According to r2SCAN+rVV10, the 237Np Mössbauer effect in NpYTl2Se4 (No. 10) has a Np IS vs. NpAl2 of 22 mm/s.
At the r²SCAN level, the 237Np Mössbauer spectrum of Na3NpTi2S6 (C2/m) shows a Np IS vs. NpAl2 of 7 mm/s.
At the r2SCAN+rVV10 level, the 237Np Mössbauer effect in Np2PaRb3Se6 (No. 12) shows a Np IS vs. NpAl2 of 24 mm/s.
According to r²SCAN, the 237Np Mössbauer effect in NpScSr2S6 (No. 14) has a Np IS vs. NpAl2 of -21 mm/s.